Compound & Space group & Functional & Computed band gap [eV] \\
\hline
Rb2Ag2HfTe4 & C222 & hybrid DFT (HSE06) & 2.17 \\
ordered Mg0.25Cd0.125Hg0.625Se0.25Te0.75 & P1, triclinic & hybrid DFT (HSE06) & 0.61 \\